Computed values

Compound; Space group; Case; Functional; Result
RuCoSi2; P21; (001) surface, 9.1 Å film; r2SCAN meta-GGA; theoretical bandgap energy 0.00 eV
TiIrO4; #65; point defect V_Ir (q = 0), cell size N_atoms = 24; BLYP; mean density of states in a window of roughly ±0.4 eV centred on EF 0.532 states/eV per atom